Calculated properties

formula; case; functional; remark; vibrational zero-point term in the forward activation barrier for ¹H [eV]; ZPE correction to the forward barrier (D) [eV]; ΔZPE‡_rev (H) [eV]; zero-point vibrational energy correction to the reverse activation barrier, deuterium isotope [eV]; ΔE_ZPE (reaction, H) [eV]; zero-point vibrational energy (ZPVE) correction to the energy of reaction, deuterium case [eV]
missing O atom near the interface of SiO2 on a relaxed Si0.5Ge0.5(001) substrate; 0.1 Å into the Si0.5Ge0.5 from interface 1, total charge 0, reaction: Si-Si + H2 → Si-H + H-Si; r2SCAN meta-GGA; "one path at one site in one model; the reactants have a lower arrangement; only H's modes are counted; not checked against measurements"; -0.077; -0.054; -0.124; -0.087; 0.047; 0.033
Ge dangling bond back-bonded to three Ge atoms near the Al2O3/Ge(001) interface; 0.7 Å into the Ge from interface 1, the upper (001) face of Ge against Al2O3, total charge 0, reaction: Ge• + NH3 → Ge-NH2 + H; r2SCAN meta-GGA; "one path at one site in one model; the bonds that change differ from those named; the released atom ends up bonded, not free; a carrier stays in the bands, so the reacting atoms have another charge; only H's modes are counted, with one too many at the saddle; not checked against measurements"; -0.041; -0.029; -0.007; -0.005; -0.034; -0.024